DFT results

formula  space group  case  functional  surface energy [J/m2]
LaCo4B4 (110)  #86  NSP calculation  r2SCAN meta-GGA  1.86